Ni2CoS6 (C2/m); r2SCAN+rVV10; ε<sub>2</sub>^inter(3 eV): 12; ε<sub>2</sub>^inter(5 eV): 4.6
tetragonal AgNiMg<sub>2</sub> (P4/mmm); DFT-r2SCAN; ε<sub>2</sub>^inter(0.5 eV): 51; ε<sub>2</sub>^inter(0.75 eV): 21; ε<sub>2</sub>^inter(1 eV): 11; ε<sub>2</sub>^inter(1.25 eV): 12; ε<sub>2</sub>^inter(1.5 eV): 15; ε<sub>2</sub>^inter(2 eV): 21